Simulation summary

Q: What does vdW-DF2 give for TiCoIr [Imma] (remark: doubtful: it includes the strain energy of another functional's geometry)?
A: The enthalpy of mixing ΔH_mix from the Fd3̄m end members TiCo₂ and TiIr₂ is -61.67 meV per atom.